Computed values

## rock salt sodium fluoride, F vacancy migration, q = +1
r²SCAN results
migration barrier (one hop, over the shortest distance, 3.25 Å): 0.85 eV

## hcp ruthenium, Si–vacancy pair moving on the Ru sublattice
r²SCAN results
migration barrier (in all three dimensions): 1.76 eV
top of the highest hop in which the guest moves: 0.64 eV
activation energy of diffusion: 4.31 eV
vacancy formation energy: 2.89 eV
solute-vacancy binding energy (positive if they attract): 0.34 eV